Computed values

With GGA-PBEsol, we obtain for a (110) film of YNiCu (about 9 Å thick (on the ordered crystal's own axes)) a length of lattice vector a of 5.404 Å, a cell length b of 7.103 Å, an average nearest-neighbor distance of 2.452 Å and a z_max − z_min of the atomic positions of 7.943 Å.
With r²SCAN, we obtain for a neutral Pd-site vacancy (site 4 of 5) in MgMnPd14 in P4/mmm (pure-element reservoirs, 32-atom supercell) a defect formation enthalpy ΔH_f of 1.4 eV.
Calculations on LaZnRhGe2 in I-4m2 with r²SCAN yield a mean density of states in a window of roughly ±0.2 eV centred on E_F of 0.494 states/eV per atom.
Calculations on GdLuNi4Al10 in C2/m with SevenNet-l3i5 (machine-learned potential) yield a Hill-averaged shear modulus G_H of 35.13 GPa, an E_Hill of 94.14 GPa, a highest zone-center phonon frequency of the computed cell of 460.1 cm-1, an enthalpy of mixing ΔH_mix from the Immm end members LuNi2Al5 and GdNi2Al5 of 1.452 meV per atom, a ν (Hill average) of 0.340 and a polycrystalline P-wave velocity of 5.207 km/s.